Calculated properties

Task: estimate the r2SCAN result for MnPbPd₂ in No. 225 (+2.4% isotropic strain within the (001) plane) (remark: without LO-TO splitting).
Answer: highest zone-center phonon frequency 160 cm-1